molybdenum mononitride [P-6m2, #187] was studied in r²SCAN, where its formation energy equals -0.48 eV per atom. Measurements on MoN (phase not stated) find a formation enthalpy of -70 kJ/mol.

Within r²SCAN, TlOCN [Ima2, #46] is found to have a formation energy of -0.53 eV per atom.

Li4ZnGa2 [R-3m, #166] was studied in r²SCAN, where its formation energy equals -0.32 eV per atom.

Cu2B2SeS3 [C2] was studied in r²SCAN, where its formation energy equals -0.38 eV per atom.

PtTe8 [Fmmm, #69] was studied in r²SCAN+rVV10, where its formation energy equals -0.10 eV per atom.

Within r²SCAN, SrTa2Si4O14 [Amm2, #38] is found to have a formation energy of -3.09 eV per atom.

Within r²SCAN+rVV10, Tl3InTe4 [I-42m, #121] is found to have a formation energy of -0.37 eV per atom.

Ta5Co24 [I-43m] was studied in r²SCAN, where its formation energy equals -0.03 eV per atom.